BiSnTe3 in P-31m by HSE06 → calculated band gap 0.46 eV
Mg10TiSnO8(BO3)4 in #12 by HSE06 → calculated band gap 5.30 eV